Task: estimate the r2SCAN+rVV10 result for rhombohedral BiSbSe2S [R3m] (remark: without LO-TO splitting).
Answer: highest-frequency Γ mode without LO–TO splitting 225 cm^-1